Simulation summary

formula; case; method; distance from the N atom to its nearest neighbour, Sn (charge -1) [Å]
tetragonal SnO; nitrogen interstitial (N_i); hybrid DFT (HSE06); 1.97